Simulation summary

Fe-Al compound Fe5Al in Cmmm, no. 65 by r2SCAN → ρ 7.07 g/cm^3, formation energy with respect to competing phases 20 meV/atom, cohesive energy Ec 4.60 eV per atom, Fermi-level density of states 0.68 per eV per atom